DFT results

Task: estimate the r²SCAN+rVV10 result for a-Al0.79Zr0.21O1.605 (remark: a learned potential made the glass).
Answer: mass density 3.810 g/cc, Young's modulus 141.711 GPa, mean cationic coordination number ⟨CN⟩ 5.088, average distance between bonded atoms 1.900 Å and energy of formation -3.312 eV/atom

Q: What does r²SCAN+rVV10 give for a-Zr–Si–Sr–O (26.1 at.% Zr, 5.2 at.% Si, 3.1 at.% Sr and 65.6 at.% O) (remark: a learned potential made the glass; this method failed its lab check; its conductivities tend to be low)?
A: The 600 K thermal conductivity by the Allen-Feldman (AF) method is 1.07 W/(m·K).